Calculations on CdGeN2 (cadmium germanium nitride) (P3m1, No. 156) (biaxial ε∥ = +1%, (10-10) plane) with DFT-LDA yield a N(EF) of 0.121 states/eV per atom, a total energy per atom referenced to zero strain of 2.099 meV atom⁻¹ and an average of the two in-plane principal stresses (tension taken as positive) of 2.516 GPa.

Calculations on MnCoNi6 (P4/mmm) (+1.6% biaxial strain in the (001) plane) with optB88-vdW yield a N(EF) of 1.240 states/eV per atom, a near-EF spin polarization of -61.67 % and a maximum spin magnetic moment on a single atom of 3.275 Bohr magnetons.

Calculations on Se3TeTi2 (P3m1, No. 156) with PBE+D3(BJ) yield a N(EF) of 0.498 states/eV per atom.

With PBE+D3(BJ), we obtain for NbS3Se3Sn2 (P3m1, No. 156) (biaxial ε∥ = -4.5%, (0001) plane) a N(EF) of 0.257 states/eV per atom, a total energy per atom referenced to zero strain of 48.65 meV atom⁻¹ and an average of the two in-plane principal stresses (tension taken as positive) of -8.142 GPa.

Calculations on CNbTa (P3m1, No. 156) ((11-20) plane strained biaxially by +3%, remaining dimensions unchanged) with DFT (PBEsol) yield a N(EF) of 0.261 states/eV per atom, a total energy per atom referenced to zero strain of 42.27 meV atom⁻¹ and an average of the two in-plane principal stresses (tension taken as positive) of 15.67 GPa.

With DFT (PBE), we obtain for BiO6Ru2Ti (R3, No. 146) a N(EF) of 1.091 states/eV per atom.

With DFT (PBE), we obtain for delta-titanium nitride a N(EF) of 0.425 states/eV per atom and an avg. Fermi velocity vF of 7.064 10⁵ m/s.

With DFT (PBE), we obtain for CaIrO3 (Cmcm) (remark: doubtful) a N(EF) of 0.577 states/eV per atom and a maximum spin magnetic moment on a single atom of 0.303 Bohr magnetons.

With PW91, we obtain for δ-tungsten mononitride a N(EF) of 0.526 states/eV per atom and an avg. Fermi velocity vF of 6.928 10⁵ m/s.

With TPSS, we obtain for hcp aluminum a N(EF) of 0.421 states/eV per atom.

With r2SCAN meta-GGA, we obtain for rock-salt zinc telluride a N(EF) of 0.472 states/eV per atom, an avg. Fermi velocity vF of 5.876 10⁵ m/s, a Hill-averaged shear modulus GH of 25.77 GPa, a Young's modulus (Voigt–Reuss–Hill average) of 67.80 GPa, a C11 of 100.4 GPa and a C12 of 41.73 GPa. Experiment gives ZnTe (F-43m) a shear modulus of 23.5 GPa. Experiment gives ZnTe (zincblende, F-43m) a Young's modulus of 64 GPa (isotropic polycrystal average).

With DFT (PBE), we obtain for STaTe (P-6m2, No. 187) a N(EF) of 1.426 states/eV per atom.

With DFT (PBEsol), we obtain for CePd2Si2 (I4/mmm, No. 139) (biaxial ε∥ = -2.4%, (001) plane) a N(EF) of 1.206 states/eV per atom, a total energy per atom referenced to zero strain of 10.85 meV atom⁻¹ and an average of the two in-plane principal stresses (tension taken as positive) of -4.258 GPa.

Calculations on ScCd4 (I4/m) with DFT (PBEsol) yield a N(EF) of 0.510 states/eV per atom.

With DFT (PBE), we obtain for AsBrInTl (Fmmm, No. 69) (biaxial ε∥ = -2%, (100) plane) a N(EF) of 0.223 states/eV per atom, a total energy per atom referenced to zero strain of 2.637 meV atom⁻¹ and an average of the two in-plane principal stresses (tension taken as positive) of -0.683 GPa.

With WC, we obtain for BiVO4 (BVO) (P-4m2, No. 115) (at 5 gigapascals) a N(EF) of 0.389 states/eV per atom.

Calculations on CaGa2 (P6/mmm) (started as P6/mmm) with DFT (PBEsol) yield a N(EF) of 0.427 states/eV per atom, an avg. Fermi velocity vF of 7.212 10⁵ m/s and a ΔE relative to R-3m of -160.2 meV atom⁻¹.

With vdW-DF-cx, we obtain for HfS3SeW (P3m1, No. 156) (at the lattice parameters of ReWS3Se) a N(EF) of 0.222 states/eV per atom.

With DFT (PBE), we obtain for Ga2HgSn (Cm, No. 8) a N(EF) of 0.421 states/eV per atom.

Calculations on Fe2Cu2InAl (P-6m2) (at 2.5 GPa) with DFT (PBE) yield a N(EF) of 0.999 states/eV per atom, a near-EF spin polarization of -65.04 % and a maximum spin magnetic moment on a single atom of 2.347 Bohr magnetons.

With DFT (PBE), we obtain for C2VW (P-6m2, No. 187) (sheared by +6.75% between the [1-100] and [0001] axes) a N(EF) of 0.538 states/eV per atom and an avg. Fermi velocity vF of 4.643 10⁵ m/s.

Calculations on Ge2NbTi (Amm2, No. 38) (biaxial ε∥ = +1.5%, (100) plane) with DFT (PBE) yield a N(EF) of 0.584 states/eV per atom, an avg. Fermi velocity vF of 4.692 10⁵ m/s, a total energy per atom referenced to zero strain of 4.363 meV atom⁻¹ and an average of the two in-plane principal stresses (tension taken as positive) of 2.597 GPa.

Calculations on TlBPAs (R3m) (-2% biaxial strain in the (11-20) plane) with DFT (PBEsol) yield a N(EF) of 0.124 states/eV per atom, a total energy per atom referenced to zero strain of 7.176 meV atom⁻¹ and an average of the two in-plane principal stresses (tension taken as positive) of -3.058 GPa.

With DFT-LDA, we obtain for LuSe (lutetium monoselenide) (P63/mmc, No. 194) a N(EF) of 0.708 states/eV per atom and an avg. Fermi velocity vF of 4.206 10⁵ m/s.

Calculations on NbW (Cmmm) with LAK yield a N(EF) of 0.751 states/eV per atom and an avg. Fermi velocity vF of 6.457 10⁵ m/s.

With vdW-DF-cx, we obtain for AgAuHg2 (Pmm2, No. 25) ((001) plane strained biaxially by -2.25%, remaining dimensions unchanged) a N(EF) of 0.316 states/eV per atom.

With DFT (PBE), we obtain for O6Sr2VZr (P4/mmm, No. 123) (biaxial ε∥ = +3%, (001) plane) a N(EF) of 0.271 states/eV per atom, a near-EF spin polarization of 100 %, a maximum spin magnetic moment on a single atom of 0.795 Bohr magnetons, a total energy per atom referenced to zero strain of 22.88 meV atom⁻¹ and an average of the two in-plane principal stresses (tension taken as positive) of 8.880 GPa.

Calculations on face-centered cubic rhodium metal with DFT (PBEsol) yield a N(EF) of 1.226 states/eV per atom and an avg. Fermi velocity vF of 6.357 10⁵ m/s.

With DFT (PBEsol), we obtain for ScZn4 (I4/mmm) a N(EF) of 0.256 states/eV per atom.

Calculations on Ti3Zn (Pm-3m, No. 221) (at the lattice parameters of Ti3Ag) with DFT (PBEsol) yield a N(EF) of 1.069 states/eV per atom and an avg. Fermi velocity vF of 1.808 10⁵ m/s.

Calculations on Ni4PtZn5 (C2/m, No. 12) (uniaxially strained by +1.5% along [100]) with DFT (PBEsol) (remark: doubtful) yield a N(EF) of 0.281 states/eV per atom.

With DFT (PBE), we obtain for Fe2Co3Ni (Cm) (+0.75% biaxial strain in the (100) plane) a N(EF) of 0.942 states/eV per atom, a near-EF spin polarization of -67.69 %, a maximum spin magnetic moment on a single atom of 2.644 Bohr magnetons, a total energy per atom referenced to zero strain of 1.040 meV atom⁻¹ and an average of the two in-plane principal stresses (tension taken as positive) of 2.298 GPa.